DFT results

- P1 Ru1 Y1 [P-62m], Au_Ru, 1 out of 9: HSE06 hybrid DFT substitutional energy 0.92 eV
- Pt2 Si1 [I4/mmm], Pb_Si, 1 out of 8: mBEEF (remark: doubtful: it includes the strain energy of another functional's geometry) substitutional energy 3.43 eV
- C1 Ge11 [C2], Ga_Ge (site 6 of 6), 1 out of 22: HSE06 hybrid DFT (remark: doubtful: it includes the strain energy of another functional's geometry) substitutional energy 0.01 eV
- Al6 Cu2 Ni1 Pt1 [Cm], Mn_Pt, 1 out of 4: HSE06 hybrid DFT substitutional energy 4.22 eV
- Al6 As1 N3 P2 [Pm], Te_As, 1 out of 4: DFT (PBEsol) substitutional energy 1.10 eV
- Cd1 Hg1 Mg2 Se4 [P3m1], Al_Cd, 1 out of 4: r2SCAN meta-GGA (remark: doubtful) substitutional energy 0.39 eV
- Al1 Ga5 Sb6 [Pmm2], Si_Al, 1 out of 4: r2SCAN+SOC (remark: doubtful: it includes the strain energy of another functional's geometry) substitutional energy 1.46 eV
- In6 Pt1 [P4/mmm], Pd_Pt, 1 out of 4: AM05 (remark: doubtful: it includes the strain energy of another functional's geometry) substitutional energy 0.11 eV
- Al4 Ni5 Sc1 [P4/mmm], Ag_Ni (14-fold site), 1 out of 20: DFT-LDA (remark: doubtful: it includes the strain energy of another functional's geometry) substitutional energy 1.57 eV
- La2CuGa4Al3 [C222], Si substituting for Ga (site 2 of 3), 1 in 12: r2SCAN meta-GGA substitutional energy 0.61 eV
- Al2 Cu1 Ir2 Mn1 Zr2 [P-4m2], Ag_Ir (site 1 of 2), 1 out of 8: r2SCAN meta-GGA substitutional energy 2.61 eV
- Sc5 Si3 [P6_3/mcm], Sb_Sc (15-fold site), 1 out of 20: DFT-LDA (remark: doubtful: it includes the strain energy of another functional's geometry) substitutional energy 1.33 eV
- As1 Cu3 S4 [P-43m], Si_Cu, 1 out of 12: DFT (PBEsol) substitutional energy -0.47 eV
- Ag1 Al3 Y2 Zn4 [C222], Cd_Zn (site 2 of 3), 1 out of 12: PET-OMat-S (machine-learned potential) substitutional energy 0.41 eV
- Al5 As1 Ga1 P5 [Pm], Te_P (site 1 of 5), 1 out of 10: WC (remark: doubtful: it includes the strain energy of another functional's geometry) substitutional energy 1.42 eV
- Al3 In1 N7 Sc3 [Cm], Mg_Sc (site 3 of 3), 1 out of 9: r2SCAN+rVV10 substitutional energy 3.32 eV
- Be1 Se1 [P4/nmm], Sb_Se, 1 out of 16: r2SCAN-L (remark: doubtful: it includes the strain energy of another functional's geometry) substitutional energy 3.06 eV
- Pb3 S4 Sn1 [Amm2], Br_S (next to 3 Pb and 2 Sn), 1 out of 12: PET-OMat-S (machine-learned potential) (remark: doubtful: it includes the strain energy of another functional's geometry) substitutional energy -0.30 eV
- CdZn5S4Te2 [P3m1], P substituting for S (site 4 of 4), 1 in 16: DFT-LDA (remark: doubtful: it includes the strain energy of another functional's geometry) substitutional energy 1.98 eV
- Cu3Au-type VIr3, Ti_V, 1 out of 8: DFT-LDA (remark: doubtful: it includes the strain energy of another functional's geometry) substitutional energy -1.14 eV
- Cr2 Ta1 [Fd-3m], Co_Ta, 1 out of 8: DFT-LDA (remark: doubtful: it includes the strain energy of another functional's geometry) substitutional energy 1.58 eV
- Cu3 Mo1 Te4 [P-43m], P_Te, 1 out of 16: r2SCAN+SOC (remark: doubtful: it includes the strain energy of another functional's geometry) substitutional energy -0.48 eV
- Fr4 O5 Te1 [I4], vanadium substituting for tellurium, 1 out of 4: r2SCAN meta-GGA (remark: doubtful: the cell's symmetry or starting geometry may have kept it from a lower structure) substitutional energy -3.52 eV
- Nb3Mn8In [P3m1], Ta substituting for Nb (next to 1 In, 12 Mn and 3 Nb), 1 in 9: SevenNet-l3i5 (machine-learned potential) substitutional energy -0.20 eV